Simulation summary

r2SCAN meta-GGA predicts that VPd9In2 (space group P4/mmm) has a PDOS(EF) of vanadium 3d orbitals per eV per atom of V of 1.62, a PDOS(EF) of palladium 4d orbitals per eV per atom of Pd of 0.52, a PDOS(EF) of indium 5s orbitals per eV per atom of In of 0.13 and a PDOS(EF) of indium 5p orbitals per eV per atom of In of 0.13.

r2SCAN meta-GGA predicts that LaMg3Al8 (space group P3m1) has a PDOS(EF) of lanthanum 5d orbitals per eV per atom of La of 0.61, a PDOS(EF) of lanthanum 4f orbitals per eV per atom of La of 0.091 and a PDOS(EF) of aluminum 3p orbitals per eV per atom of Al of 0.24.

r2SCAN meta-GGA gives Ni3Pt (space group Cmcm) a PDOS(EF) of nickel 3d orbitals per eV per atom of Ni of 1.17 and a PDOS(EF) of platinum 5d orbitals per eV per atom of Pt of 0.57.

r2SCAN meta-GGA gives Hf3PtAl3Ge2 (space group P-62m) a PDOS(EF) of hafnium 5d orbitals per eV per atom of Hf of 1.11, a PDOS(EF) of platinum 5d orbitals per eV per atom of Pt of 0.38, a PDOS(EF) of aluminum 3p orbitals per eV per atom of Al of 0.20, a PDOS(EF) of germanium 4s orbitals per eV per atom of Ge of 0.012 and a PDOS(EF) of germanium 4p orbitals per eV per atom of Ge of 0.13.

r2SCAN+rVV10 predicts that CsCeSeF2 (space group Cmcm) has a PDOS(EF) of cerium 5d orbitals per eV per atom of Ce of 0.027, a PDOS(EF) of cerium 4f orbitals per eV per atom of Ce of 0.91, a PDOS(EF) of selenium 4p orbitals per eV per atom of Se of 0.001 and a PDOS(EF) of fluorine 2p orbitals per eV per atom of F of 0.00.

r2SCAN meta-GGA gives MgHfAu2 (space group Fm-3m) a PDOS(EF) of hafnium 5d orbitals per eV per atom of Hf of 1.18 and a PDOS(EF) of gold 5d orbitals per eV per atom of Au of 0.12.

r2SCAN meta-GGA predicts that SrPb3 (space group Pm-3m) has a PDOS(EF) of strontium 4d orbitals per eV per atom of Sr of 0.20, a PDOS(EF) of lead 6s orbitals per eV per atom of Pb of 0.021 and a PDOS(EF) of lead 6p orbitals per eV per atom of Pb of 0.23.

r2SCAN meta-GGA gives triiron silicide (space group Immm) a PDOS(EF) of iron 3d orbitals per eV per atom of Fe of 0.53 and a PDOS(EF) of silicon 3p orbitals per eV per atom of Si of 0.21.

r2SCAN meta-GGA gives Pd4PtAu (space group P4/mmm) a PDOS(EF) of palladium 4d orbitals per eV per atom of Pd of 1.14, a PDOS(EF) of platinum 5d orbitals per eV per atom of Pt of 1.39 and a PDOS(EF) of gold 5d orbitals per eV per atom of Au of 0.18.

r2SCAN+U gives RbMg4Mn6O15 (space group Im-3m) a PDOS(EF) of manganese 3d orbitals per eV per atom of Mn of 0.094 and a PDOS(EF) of oxygen 2p orbitals per eV per atom of O of 0.036.

r2SCAN meta-GGA predicts that LuZn12 (space group I4/mmm) has a PDOS(EF) of lutetium 5d orbitals per eV per atom of Lu of 0.54, a PDOS(EF) of lutetium 4f orbitals per eV per atom of Lu of 0.001 and a PDOS(EF) of zinc 3d orbitals per eV per atom of Zn of 0.005.

r2SCAN meta-GGA predicts that Ca3Au8In (space group R3m) has a PDOS(EF) of calcium 3d orbitals per eV per atom of Ca of 0.37, a PDOS(EF) of gold 5d orbitals per eV per atom of Au of 0.11, a PDOS(EF) of indium 5s orbitals per eV per atom of In of 0.078 and a PDOS(EF) of indium 5p orbitals per eV per atom of In of 0.90.

r2SCAN meta-GGA gives Sc2ZrGa6 (space group P6/mmm) a PDOS(EF) of scandium 3d orbitals per eV per atom of Sc of 0.54, a PDOS(EF) of zirconium 4d orbitals per eV per atom of Zr of 0.59, a PDOS(EF) of gallium 4s orbitals per eV per atom of Ga of 0.032 and a PDOS(EF) of gallium 4p orbitals per eV per atom of Ga of 0.13.

r2SCAN meta-GGA gives HfTi3Nb (space group P-1) a PDOS(EF) of hafnium 5d orbitals per eV per atom of Hf of 0.77, a PDOS(EF) of titanium 3d orbitals per eV per atom of Ti of 1.07 and a PDOS(EF) of niobium 4d orbitals per eV per atom of Nb of 1.18.

r2SCAN meta-GGA gives La5Si2As (space group I4/mcm) a PDOS(EF) of lanthanum 5d orbitals per eV per atom of La of 0.82, a PDOS(EF) of lanthanum 4f orbitals per eV per atom of La of 0.089, a PDOS(EF) of silicon 3p orbitals per eV per atom of Si of 0.14, a PDOS(EF) of arsenic 4s orbitals per eV per atom of As of 0.022 and a PDOS(EF) of arsenic 4p orbitals per eV per atom of As of 0.14.

r2SCAN meta-GGA gives CaPt4Zn8 (space group I4/mmm) a PDOS(EF) of calcium 3d orbitals per eV per atom of Ca of 0.51, a PDOS(EF) of platinum 5d orbitals per eV per atom of Pt of 0.19 and a PDOS(EF) of zinc 3d orbitals per eV per atom of Zn of 0.009.